When the gas-phase electron-impact dissociative ionization Si(CF3) + e⁻ → CF3⁺ + Si + 2e⁻ is calculated with ωB97M-V//ωB97X-D3(BJ) (remark: not checked against measurements), the 0 K thermochemical limit for the reaction is 11.84 eV.

We ran PBE0-D3(BJ)//ωB97X-D3(BJ) on the gas-phase dissociative electron attachment e⁻ + Nb(NtBu)F2 → NbF2⁻ + NtBu (remark: not checked against measurements) and found that its 0 K thermochemical limit for the reaction is 4.21 eV.

We ran B2GP-PLYP-D3(BJ)//ωB97X-D3(BJ) on the gas-phase electron-impact dissociative ionization RuHCl2 + e⁻ → H⁺ + RuCl2 + 2e⁻ (remark: not checked against measurements) and found that its 0 K thermochemical limit for the reaction is 15.80 eV.

When the gas-phase dissociative electron attachment e⁻ + SH(NMe2) → SH⁻ + NMe2 is calculated with r²SCAN-D4//ωB97X-D3(BJ) (remark: not checked against measurements), the 0 K thermochemical limit for the reaction is 0.06 eV.